Simulation summary

Ca₂Pb₃Sn₃ (P4̄m2), under biaxial strain of -1.5% in the (001) plane / GGA-PBEsol (remark: doubtful) / mean density of states in a window of roughly ±0.2 eV centred on E_F 0.445 states/eV per atom
PtTe₂ (P3̄m1) / DFT-LDA / mean density of states in a window of roughly ±0.2 eV centred on E_F 0.414 states/eV per atom
H4MnO2Br2 (C2/m), +2% uniaxial strain along [010] / r²SCAN (remark: not the ground state; doubtful) / effective mass of electrons 1.90 m_e
HfWTi2Si4 (Pm), +2% biaxial strain in the (010) plane / r²SCAN / unit-cell edge length a 5.107 Å / b-axis length 3.623 Å / unit-cell parameter c 6.634 Å / ρ 7.716 g/cm3 / average distance from each atom to its closest neighbor 2.495 Å / minimum distance from W to its nearest neighbors 2.580 Å